Simulation summary

optPBE-vdW predicts that a neutral Sr interstitial (Sr_{i}) in SrMnNiGe2 (I-4m2, #119) (25-atom supercell) has a DOS within ~0.4 eV of E_F of 0.602 states/eV per atom, a spin polarization P close to the Fermi level of -15.83 %, a total spin magnetic moment of the cell of 13.79 μ_B and a maximum site-projected spin moment of 2.904 μ_B.
r2SCAN+SOC predicts that the (100) facet of AuZn5 (P2_1/m, #11) (7.7 Å thick film) (remark: doubtful: it includes the strain energy of another functional's geometry) has a surface energy γ of 1.13 J/m².
PBEsol+DMFT gives YCoSn (Pnma, #62) a calculated energy gap of 0.00 eV.
HSE03 gives a neutral N interstitial in RuRhAl12 (Amm2) (28-atom cell) a DOS within ~0.4 eV of E_F of 0.239 states/eV per atom.